Within HSE06-D3(BJ)//r²SCAN+rVV10, the reaction H2Se(g) → SeH* + H* (dissociative adsorption; SeH goes to the Ga atom and H to the P atom) at two bonded surface atoms (bare Ga and bare P) on pristine (110) facet of GaP (1.25 nm² cell) (remark: its k-points omit Γ, so the gap may be too wide) is found to have a theoretical gap of the thin slab with its surface states (before the step) of 2.34 eV, a highest occupied level of the slab (before the step, relative to vacuum) of -6.03 eV, a lowest unoccupied level of the slab (before the step, relative to vacuum) of -3.69 eV, a theoretical gap of the thin slab with its surface states (at the transition state) of 2.40 eV and a theoretical gap of the thin slab with its surface states (with the products adsorbed) of 2.26 eV.

Within HSE06-D3(BJ)//r²SCAN+rVV10, the reaction O-H* + Ti(NMe2)4 → O-Ti(NMe2)3* + HNMe2 (first ligand exchange) on Si(111), with one OH on each top Si atom (1.15 nm² cell) (remark: its k-points omit Γ, so the gap may be too wide) is found to have a theoretical gap of the thin slab with its surface states (before the step) of 1.74 eV, a highest occupied level of the slab (before the step, relative to vacuum) of -4.92 eV, a lowest unoccupied level of the slab (before the step, relative to vacuum) of -3.18 eV, a theoretical gap of the thin slab with its surface states (after the step, with any gaseous product gone) of 1.74 eV, a highest occupied level of the slab (after the step, with any gaseous product gone, relative to vacuum) of -4.55 eV and a lowest unoccupied level of the slab (after the step, with any gaseous product gone, relative to vacuum) of -2.81 eV.

The reaction O-H* + Sn(OMe)4 → O-Sn(OMe)3* + MeOH (first ligand exchange) on hydroxylated α-Al2O3(0001), with 15.3 bridging OH per nm² (1.37 nm² cell) was studied in HSE06-D3(BJ)//r²SCAN+rVV10, where its theoretical gap of the thin slab with its surface states (before the step) equals 5.65 eV, its highest occupied level of the slab (before the step, relative to vacuum) equals -6.32 eV, its lowest unoccupied level of the slab (before the step, relative to vacuum) equals -0.67 eV, its theoretical gap of the thin slab with its surface states (at the transition state) equals 5.36 eV, its theoretical gap of the thin slab with its surface states (after the step, with any gaseous product gone) equals 6.02 eV and its highest occupied level of the slab (after the step, with any gaseous product gone, relative to vacuum) equals -6.94 eV.

The etch step Br2(g) → Br (on a further Ge) + Br (on the site's own Ge), with the surface's Ge-Ge and Ge-Ge (the named bond) parted, and Ge-H formed (the first reaction of Br2 near the Ge-Ge back bond of (*Ge)3GeH) on hydrogen-terminated germanium (111) with one Ge-H bond per top-layer atom (1.25 nm² cell) was studied in r²SCAN+rVV10 (remark: its k-points omit Γ, so the gap may be too wide), where its theoretical gap of the thin slab with its surface states (before the step) equals 1.48 eV, its theoretical gap of the thin slab with its surface states (at the transition state) equals 0.69 eV and its theoretical gap of the thin slab with its surface states (with the products adsorbed) equals 0.98 eV.